Simulation summary

## Nd4N2Te3 [Pnma, No. 62]
r²SCAN+rVV10 results
electron band mass: 0.92 m0

## LaCr2CmO6 [Pmc21]
r²SCAN+U results
electron band mass: 1.20 m0

## NiSeO2 [P1, No. 1]
r²SCAN+U results
electron band mass: 6.20 m0

## Li2Ba6Pb3P12O40 [P-1, No. 2]
DFT (r2SCAN) results
electron band mass: 1.80 m0